Simulation summary

With r²SCAN ΔSCF, we obtain for lanthanum at the zirconium position paired with hafnium at the zirconium position in monoclinic zirconia (charge -1, atom: O with 2 Zr at 1.98 to 2.09 Å and 1 La at 2.26 Å, 2.3 Å from the defect) (remark: such values missed their lab check) an O 1s binding energy shift with respect to the corresponding site in the pristine bulk of -0.48 eV, an O 1s XPS chemical shift vs. the mean of all oxygen sites in the defect-free crystal of -0.70 eV, an initial-state term of ΔEB(O 1s) (defective minus perfect crystal, same site) of -0.51 eV and a final-state relaxation contribution to the O 1s BE shift from the perfect-lattice value at the same site of 0.03 eV.
With DD-r²SCAN + one-dimensional multiphonon theory with HSE06 coupling, we obtain for Bi on In's site in zinc-blende InP (space group F-43m) (net spin 1 μB at charge +1 and 0 μB at charge 0) (remark: other routes probably dominate; such values missed their lab check badly, and real capture can be far faster) a direct non-radiative multiphonon capture cross-section for electrons at 300 K, defect initially in charge state +1 of 1.3e-18 cm².
With r²SCAN+rVV10 on rev-vdW-DF2 geometries, we obtain for an ordered monolayer of the alkene C14H28 (C-H* + R-CH=CH2 → C-CH2CH2R*, R = dodecyl) on diamond(111) with each outermost C atom bearing one H (remark: this kind of calculation missed its lab check) a SAM packing density with the lowest energy per adsorbate (3.65 vs 4.56 vs 5.21) of 4.56 molecules/nm².
With rev-vdW-DF2, we obtain for Zn5 cluster adsorbed on monolayer MoSe2 (unreacted with the surface) (remark: the same calculation in r2SCAN+rVV10 missed its lab check; a larger cell may hold a lower, longer shape) a heaped or upright form energy, taken relative to the flat-lying form of 0.07 eV.
Calculations on F on O's site in amorphous Ga-Zn oxide (Ga:Zn = 2:1) (at an O site originally bonded to Ga at 1.83 Å, Ga at 1.94 Å, Zn at 2.09 Å) with r²SCAN (remark: a learned potential made the glass; not checked against measurements; one site in one model) yield a Fermi level, counted upwards from the conduction band minimum, at which the ion takes two electrons and parts into a neutral O vacancy and a distant ion (charge +1) of 0.37 eV.
With HSE06, we obtain for an N vacancy with added OH near the interface of Si3N4 on the polar faces of GaN (1.2 Å into the amorphous Si3N4 from interface 1, the Ga face, (0001), of GaN against Si3N4) (remark: one site in one model; shallow levels aren't counted; the passivant doesn't stay bonded at the defect) a stable charge state q at EF = EV (GaN) of 2 e and a thermodynamically stable charge state at EF = E_CBM in GaN of 0.00 e.
Calculations on N_2O≡P in place of N_2O≡Si• near the interface of Si2N2O on Si(001) (3.4 Å into the amorphous Si2N2O from interface 2) with r²SCAN (remark: one site in one model; shallow levels aren't counted) yield a defect charge stable across the Si bandgap of 0.00 e.
With r²SCAN, we obtain for an O atom (bonded to 3 Ga; 3.68 Å from the defect) at interstitial H (charge +1; as a hydroxyl; nearest metals Ga at 2.3 Å, In at 2.6 Å, Ga at 2.8 Å, Ga at 2.8 Å and Ga at 2.9 Å) in amorphous In-Ga-Zn oxide (In:Ga:Zn = 1:2:1) (remark: such values missed their lab check; a learned potential made the glass) an oxygen-17 quadrupolar coupling C_Q of 6.41 MHz and an EFG tensor asymmetry of 0.07.
With HSE06 on r²SCAN geometries, we obtain for Au_i at the 30° Shockley partial in Si (silicon) (space group Fd-3m) (Burgers vector 1/6⟨112⟩, line along ⟨110⟩, glide plane (111), core structure: glide set, with its core atoms paired along the line, one defect per 15.4 Å of line) (remark: the same calculation in r2SCAN missed its lab check) a dislocation binding energy of the defect with charge +1, positive if attractive of 1.44 eV, a dislocation binding energy of the defect with charge 0, positive if attractive of 1.84 eV and a dislocation binding energy of the defect with charge -1, positive if attractive of 1.88 eV.
Calculations on the band of the antisymmetric N-C stretch of CH3 bonded to N (one mode per cell) at the reacting site after the step SiMe3(NMe2) → SiMe3* + NMe2* on bare MgO(100) surface (1.4 nm² cell) with r²SCAN+rVV10 (remark: such values missed their lab check in r2SCAN+rVV10; the product may have lower forms) yield a harmonic frequency ω of 1153 cm^-1 and a harmonic wavenumber with deuterium substituted for hydrogen of 1154 cm^-1.
Calculations on a gallium vacancy defect paired with iron at the gallium position in GaN (gallium nitride) (in its lowest form at each charge) with HSE06 (remark: the spin is unsure; not checked against measurements) yield a V_rel (q = 0) of 3.6 Å3, a strain derivative of the formation energy in charge state 0 under tensile biaxial strain in the (001) plane of -82 meV/%, a strain sensitivity of the defect formation energy under [100] uniaxial tensile stress, signed minimum over orientations (q = 0) of -30 meV/% and a dE_f/dε for uniaxial stress ∥ [100] (ε > 0 in tension, q = 0, max. over orientations) of -23 meV/%.
Calculations on SiH4 adsorbed on Si-terminated NbSi2(10-12) precovered with 7.8 CH3O per nm² (1.53 nm² cell) with rev-vdW-DF2 (remark: the surface itself rearranges; an adsorbed state may be short-lived; it may split as it lands) yield a d(Si–H) in the adsorbate of 1.49 Å.
Calculations on the reactant complex of the oxygen-transfer reaction NiCl2 + N2O → NiOCl2 + N2 in the gas phase (triplet) with r²SCAN-D4//ωB97X-D3(BJ) (remark: not checked against measurements) yield an enthalpy at 298 K with respect to the infinitely separated reactants of -21.5 kJ mol⁻¹.
With r²SCAN+rVV10, we obtain for GaEt3 adsorbed on fluorinated bixbyite In2O3(111), with 3.4 bridging F per nm² (coverage 0.56 per nm², intact) (remark: at best metastable, as a reacted form is lower in r2SCAN+rVV10) a shortest Ga-O bond length between adsorbate and surface of 2.05 Å and a largest Δd(Ga-C) on adsorption of 0.159 Å.
With r²SCAN+rVV10 on rev-vdW-DF2 geometries, we obtain for an ordered monolayer of the phosphonic acid C6H7O3P (R-PO(OH)2 → RPO3* + H2, R = phenyl) on bare NiAl(110) (remark: not checked against measurements; a small difference, which magnifies errors; at one density or more, the molecules pull a cation off the surface, and may etch it) a grafting energy per additional molecule between grafting densities of 3.46 and 4.33 nm⁻² (negative = favourable) of -0.1 eV.
With r²SCAN, we obtain for an O atom (bonded to 3 In and 1 Zn; 3.01 Å from the defect) at an O vacancy (charge +2; the missing O was bonded to 2 In and 1 Zn; nearest metals Zn at 2.1 Å, In at 2.5 Å, In at 2.5 Å, Zn at 2.6 Å and In at 3.4 Å) in a-In-Zn-O (cation ratio In:Zn = 5:1) (remark: such values missed their lab check; a learned potential made the glass) an oxygen-17 quadrupolar coupling C_Q of 2.99 MHz and an EFG tensor asymmetry of 0.46.
With ωB97X-D3(BJ), we obtain for the reactant complex (RC) for the ligand-exchange reaction TiHBr3 + BH3 → TiH2Br2 + BH2Br in the gas phase (singlet) a MBO of the extra H–B bond between the two reactants of 0.66 and a net charge of the first reactant fragment from Hirshfeld population analysis of 0.09 e.
Calculations on the reaction Mg(C5H5)2(g) + H* → MgC5H5* + C5H6(g) (exchange with a surface group; the molecule's C atom bonds to the surface group's H atom, and the rest of the molecule stays on the surface) at a surface N adatom on Al0.25Ga0.75N(0001)-2×2, N adatom structure, H-covered (1.04 nm² cell) with ωB97M-V//r²SCAN+rVV10 (remark: not checked against measurements; a higher saddle may lie on the way; one random arrangement of the alloy; the saddle covers only a later part of the step; the saddle covers only part of the step) yield a reverse barrier from the adsorbed products of 0.77 eV.
With RPBE, we obtain for Ga impurity in the Σ5 (001) twist GB of bcc Mo (one solute atom per 0.99 nm²) (remark: only its sign in r2SCAN was checked against measurements) an effect of solute on work of separation, per solute atom, Rice-Wang (positive = cohesion-enhancing, negative = embrittling), without solute rearrangement to other surface sites of -1.00 eV.
Calculations on the band of the bend of CH bonded to two C and Ir (mixed with the C-C stretch of CH2 bonded to two C; the 5th highest in wavenumber of 8 such; 2 modes per cell) at the reacting site after the step O-H* + Ir(EtCp)(cod) → O-Ir(cod)* + EtCpH (cod = 1,5-cyclooctadiene) on α-cristobalite SiO2(101) with 4.9 single silanols per nm² (1.6 nm² cell) with r²SCAN+rVV10 (remark: the product may have lower forms) yield a relative contribution of the named vibration to the band of 44 %.
With r²SCAN on HSE06 geometries, we obtain for La on Hf's site in HfSiO4 (space group I41/amd) (charge 0, spin 1/2, about C1 symmetry, nucleus: O with 1 Si at 1.66 Å and 2 Hf at 2.18 to 2.29 Å, 2.25 Å from the atom with the most spin) (remark: the defect's images may have set the spin's place) a nuclear quadrupole coupling constant of ¹⁷O of 3.75 MHz and a N↑ − N↓ in the atom's Voronoi cell of 0.321 electrons.
With rev-vdW-DF2, we obtain for a bilayer of GaSe-type GaInSe2 (Se-In-Ga-Se from the bottom) on GaSe-type GaInSe2 (Se-Ga-In-Se from the bottom) in AbbA AbbA stacking (sites lettered from the bottom, anions in capitals) (remark: not checked against measurements; sensitive to the choice of valence shells) a relative stacking energy (AbbA BccB set to zero) of 74.67 meV per unit cell and a vertical separation between the closest atomic planes of neighboring layers of 3.749 Å.
With LDA, we obtain for vacancy-compensated Sc-doped Pca2₁ Hf0.75Zr0.25O2, Sc on 12.5% of cation sites and vacancies on 3.12% of O sites (stress-free, one quasi-random Hf21Zr7Sc4O62 cell, single domain, axis 1 the long one and 3 along the polarization as counted from fluorite) (remark: not checked against measurements; the polar phase is strongly distorted; functionals disagree widely) a 33 component of the piezoelectric stress tensor e of -0.16 C/m2.
Calculations on zinc at the aluminum position paired with carbon at the oxygen position in α-alumina (space group R-3c) (in its lowest form at each charge) with DD-r²SCAN (remark: not checked against measurements) yield a P_min (q = +1, EF at VBM), lowest principal value of the elastic dipole tensor Pij (P > 0 for expansion) of 5.6 eV, a middle eigenvalue of the elastic dipole tensor, charge state +1, EF at the valence band maximum (positive for lattice expansion) of 14.3 eV and a maximum eigenvalue of the elastic dipole tensor Pij for q = +1 and EF = E_VBM (positive = expansive) of 24.9 eV.
Calculations on mercury at the silicon position in beta-silicon nitride (space group P63/m) (charge -3, spin 1/2, about Cs symmetry, nucleus: N with 3 Si at 1.74 to 1.75 Å, 3.33 Å from the atom with the most spin, mean of 2 alike) with r²SCAN on HSE06 geometries (remark: this charge is never the stable one) yield a ¹⁴N quadrupole coupling constant e²qQ/h of -2.40 MHz and a N↑ − N↓ in the atom's Voronoi cell of 0.028 electrons.
With r²SCAN+rVV10, we obtain for one He atom on free-standing graphene with a divacancy whose 4 rim atoms each carry one H (remark: r2SCAN+rVV10 missed its lab check on the few such cases measured) a ΔE (free gas → permeation TS) of 1.95 eV, a physisorption energy (negative if bound) of -0.019 eV and a permeation barrier from the physisorbed state of 1.97 eV.
Calculations on an O atom (bonded to 1 In and 3 Zn at 1.93 to 2.32 Å) in a-In-Zn-O (cation ratio In:Zn = 1:5) (defect-free, quenched sample 6) with LAK on r²SCAN geometries (remark: such values missed their lab check; a learned potential made the glass) yield an oxygen-17 quadrupolar coupling C_Q of 1.98 MHz.
Calculations on a Zn atom (bonded to 3 O; to 4 O without the defect; 1.43 Å from the defect) at an O vacancy with one H 2.6 Å away (charge -1; as H on metal; the missing O was bonded to 1 Ga and 2 Zn; the metals nearest to the vacant site are Zn at 1.4 Å, Zn at 1.5 Å, Zn at 1.8 Å, Ga at 2.5 Å and Zn at 2.9 Å) in a-Ga-Zn-O (cation ratio Ga:Zn = 1:5) with r²SCAN (remark: such values missed their lab check; a learned potential made the glass; it may ionize in a larger cell; metals trap two of the electrons, and in HSE06 such forms are almost never as stable as charge +1) yield a ⁶⁷Zn quadrupole coupling C_Q (eQV_zz/h) of -19.5 MHz and an EFG tensor asymmetry of 0.84.
With r²SCAN, we obtain for an In atom (bonded to 6 O; 3.31 Å from the defect) at an O vacancy (charge +2; the missing O was bonded to 3 In; nearest metals In at 2.1 Å, In at 2.3 Å, In at 2.4 Å, In at 3.0 Å and In at 3.2 Å) in amorphous oxide with a metal composition of In:Ga:Zn = 5:1:6 (remark: not checked against measurements; a learned potential made the glass; without the cell's charged background, about 0.2 eV higher per unit of positive charge; with the core hole its sign may differ) an initial-state chemical shift of the In 1s binding energy from its mean in the defect-free film of 0.04 eV and an In 1s binding energy shift in the initial-state approximation, relative to the same atom without the defect of 0.02 eV.
With r²SCAN+rVV10, we obtain for an F atom (bonded to Si, and to Ti of the surface; one of 2 alike) of intact adsorbed SiF2 on bare TiN(100) surface (coverage 0.86 per nm²) a r(F-Si) of 1.72 Å, a F(adsorbate)-Ti(surface) bond distance of 2.19 Å and a z coordinate relative to the highest non-hydrogen atom of the slab without adsorbate of 2.0 Å.
With HSE06-D3(BJ) on r²SCAN+rVV10 geometries, we obtain for one Se atom on free-standing monolayer 1H-WSe2 with two Se vacancies, one in each face and as close as they can be (where it lands) a calculated gap between the highest occupied and lowest unoccupied states at Γ for a sheet supercell of 79 atoms of 1.74 eV.
With r²SCAN, we obtain for a near-interface oxygen vacancy at the Al2O3/In0.5Ga0.5As(001) interface with cation termination (1.0 Å into the amorphous Al2O3 from interface 1, the upper cation-terminated (001) face of In0.5Ga0.5As against Al2O3, total charge 0, reaction: the O vacancy + H2 → 2 H on its cations) (remark: one path at one site in one model; not checked against measurements) an initial-state energy relative to the isolated neutral site and gas-phase H2 of 0.57 eV, an energy of the transition state with respect to the neutral site plus free H2 of 0.87 eV and an energy of the final state with respect to the neutral site plus free H2 of -0.83 eV.